Calculated properties

The etch step (*Ge)3GeCl + H(g) → (*Ge)2GeHCl + *Ge• (H• breaking the Ge-Ge back bond) on Ge(111) with every top Ge atom bearing a single Cl (periodic surface cell, 1.25 nm² in area) was studied in r2SCAN+rVV10 (remark: the saddle may be that of another motion), where its Ge-H distance at the transition state (a bond that the reaction forms) equals 3.52 Å, its Ge-Ge distance at the transition state (a bond that the reaction breaks) equals 2.43 Å and its lower bound on the transition state's imaginary frequency equals 274 cm-1. O2(ads) on Ru(0001) precovered with cyclopentadienyl (Cp) groups at 1.9 per nm² (slab area 1.59 × 10⁻¹⁴ cm² per cell) was studied in optB88-vdW//rev-vdW-DF2 (remark: the same calculation in rev-vdW-DF2 missed its lab check on clean surfaces; an adsorbed state may be short-lived), where its adsorption energy (negative if bound) equals -2.45 eV. the gas-phase ion-pair dissociation e⁻ + SiH2FBr → SiH2F⁺ + Br⁻ + e⁻ was studied in ωB97M-V//ωB97X-D3(BJ) (remark: not checked against measurements), where its thermochemical threshold energy at 0 K equals 8.84 eV. Within optB88-vdW//rev-vdW-DF2, the reaction Ir(CH2CHCHCH2)(Cp)* → Ir(CH2CHCCH2)(Cp)* + H* on Ir(111) (remark: the same calculation in rev-vdW-DF2 missed its lab check) is found to have an activation barrier from the adsorbed reactant of 0.33 eV and an energy of the transition state relative to the gas-phase reactant of -0.74 eV. Within RPA@PBEsol//r2SCAN+rVV10, InMe3 adsorbed on amorphous HfO2 with 6.7 OH per nm² (intact molecule, surface coverage 0.84 nm^-2) (remark: not checked against measurements; one small patch, and a learned potential made the glass) is found to have an adsorption energy (negative if bound) of -0.96 eV. Within r2SCAN+rVV10, the etch step (*Si)2(*SiBr)SiBr + Br(g) → (*Si)2SiBr2 + *SiBr• (Br• breaking the Si-Si dimer bond) on Si(100)-(2×1), with one Br on each dimer atom (1.18 nm² cell) (remark: not checked against measurements; without the halogen atom's spin-orbit coupling) is found to have an adsorption energy before reaction (negative if bound) of -0.37 eV. the loss of one Cl atom from adsorbed Al(C2H5)Cl to the Al/Sc-terminated Al3Sc(111) surface, leaving Al(C2H5)* and Cl* was studied in rev-vdW-DF2 (remark: this method puts whole depositions too far uphill), where its reaction energy (each species adsorbed separately) equals 0.04 eV. Within rev-vdW-DF2 on r2SCAN+rVV10 geometries, one Kr atom in a-Al2O3 (bottleneck site of one supercell, within a ring formed by 6 Al and 6 O atoms, centred 1.17 Å from the closest atom of the undistorted network, shortest contact Kr···Al = 2.39 Å) (remark: not checked against measurements; a learned potential made the glass; bonds of the glass change; a lower path may be missing) is found to have a barrier to permeation (highest point of the easiest path through the glass, relative to the free gas) of 7.33 eV and a barrier to diffusion (highest point of the easiest path through the glass, relative to the lowest site) of 5.98 eV. Within r2SCAN+rVV10, tetragonal (P42/nmc) Hf0.5Zr0.5O2 with Ge on 6.25% of the cation sites (clamped to the polar phase's (111) plane at +2% biaxial strain, in its own lowest orientation, one quasi-random Hf15Zr15Ge2O64 cell) (remark: the tetragonal cell is distorted, and is tetragonal only on average) is found to have a mean Bader charge of Ge of 2.49 e, a mean Bader charge of Hf of 2.73 e, a mean Bader charge of Zr of 2.70 e and a mean Bader charge of O of -1.35 e. the reactant complex of the gas-phase reaction Si(CH3)3(OCH3) + Si(OH)2(OSiH3)2 → Si(CH3)3(OSi(OH)(OSiH3)2) + CH3OH (singlet; second reactant: a molecular model of a geminal silanol; surface modeled: silica) was studied in ωB97M-V//ωB97X-D3(BJ) (remark: not checked against measurements), where its enthalpy at 298 K relative to the separated reactants equals -42.3 kJ/mol. Within DFT-r2SCAN, an O atom (bonded to 2 In and 2 Zn; 3.59 Å from the defect) at an O vacancy holding two H (charge 0; as two H on metals; the missing O was bonded to 2 In, 1 Ga and 1 Zn; nearest metals Zn at 1.9 Å, In at 2.2 Å, Ga at 2.3 Å, In at 2.6 Å and Zn at 3.1 Å) in amorphous 2:1:2 indium-gallium-zinc oxide (remark: such values missed their lab check; a learned potential made the glass; includes a lasting rearrangement of the glass) is found to have a quadrupole coupling C_Q of ¹⁷O of 2.05 MHz and a field-gradient asymmetry η of 0.62. An In atom (bonded to 5 O; 3.34 Å from the defect) at interstitial H (charge -1; as H on metal; nearest metals In at 1.8 Å, Ga at 1.9 Å, Ga at 3.2 Å, In at 3.3 Å and Ga at 3.7 Å) in a-In-Ga-O (cation ratio In:Ga = 1:2) was studied in DFT-r2SCAN (remark: such values missed their lab check, which had only other elements; a learned potential made the glass; usually not the lowest form at this charge), where its quadrupole coupling C_Q of ¹¹⁵In equals 141 MHz and its field-gradient asymmetry η equals 0.76.